CuV2S4 (space group Fd-3m) by DFT (r2SCAN) → ρ 4.07 g/cm3, E_compound − E_competing phases 20 meV/atom, crystal binding energy relative to isolated atoms 4.58 eV atom⁻¹, N(EF) 0.53 per eV per atom; vs measured: density = 4.12 g/cm³ (spinel, X-ray density)
Al11O15N (space group P1) by diffusion Monte Carlo on cohesion (with LDA's fixed nodes) → DMC cohesive energy 6.35 eV atom⁻¹
Ta3Mo2Os (space group Cmmm) by DFT (r2SCAN) → E_form -0.4 eV atom⁻¹
(112) orthorhombic Fe1 Ni1 Si1 surface (space group Pnma) by DFT (r2SCAN) → work function 4.8 eV
SiP (space group C2/m) by r2SCAN+rVV10 → magnetization M 0.0 μB/atom
tetragonal B6 Co1 Cr9 (space group I4/m) by DFT (r2SCAN) → B0 204 GPa
tetragonal Cs1 P3 Zn4 (space group P4/mmm) by LAK → magnetization M 0.0 μB/atom
trigonal Al4 O9 V2 (space group P-3c1) by r2SCAN+U+rVV10 → ρ 4.34 g/cm3, E_compound − E_competing phases 36 meV/atom
(20-1) monoclinic Fe1 La6 Tl2 surface (space group C2/m), nonmagnetic calculation by DFT (r2SCAN) → work function 2.8 eV
CaVSiO5 (space group C2/c) by r2SCAN+U → E_form -3.1 eV atom⁻¹
sulvanite-type Cu₃TaSe₄ by r2SCAN+rVV10 → E_form -0.6 eV atom⁻¹
tetragonal Ca1 Sb1 Sc1 (space group I4/mmm) by DFT (r2SCAN) → B0 52 GPa